Simulation summary

Task: estimate the optB88-vdW result for Te substituting for As (site 4 of 4) in monoclinic Ga5Al2As4Sb3 (Cm, monoclinic) (1 out of 12) (remark: doubtful: it includes the strain energy of another functional's geometry).
Answer: ΔE_sub 0.48 eV

Q: What does HSE06 hybrid DFT give for rhombohedral NaF3(11-20) (R-3m, rhombohedral) (3.7 Å thick)?
A: The E_vac − E_CBM is 5.25 eV.